DFT results

Task: estimate the r2SCAN on HSE06 geometries result for Al on Zr's site next to Ta on Hf's site in HfZrO4 (Pc) (polar orthorhombic phase, Hf and Zr in alternate (001) planes, charge +1, spin 1/2, about C1 symmetry, nucleus: Ta with 7 O at 1.93 to 2.22 Å, part of the defect, 3.25 Å from the atom with the most spin) (remark: transition-metal guests' couplings missed their lab check; a lower, rearranged state exists; the isotropic part lacks core polarization; in a test radical the isotropic part was over 25% off the all-electron value).
Answer: dipolar hyperfine coupling constant of ¹⁸¹Ta (T in A∥ = a_iso + 2T) 0.43 MHz

Task: estimate the r2SCAN on HSE06 geometries result for the (Ta_Hf + Sc_Hf) complex in m-hafnium(IV) oxide (charge +1, spin 1/2, about C1 symmetry, nucleus: Ta with 7 O at 1.94 to 2.23 Å, part of the defect, 5.35 Å from the atom with the most spin) (remark: transition-metal guests' couplings missed their lab check; the isotropic part lacks core polarization; in a test radical the isotropic part was over 25% off the all-electron value).
Answer: dipolar hyperfine coupling constant of ¹⁸¹Ta (T in A∥ = a_iso + 2T) 0.03 MHz